DFT results

formula & symmetry & system & theory & density of states within about 0.2 eV of the Fermi level [states/eV per atom] \\
\hline
CaLaCuGa & F-43m & (110) surface, 5.1 Å film & DFT (r2SCAN) & 0.778 \\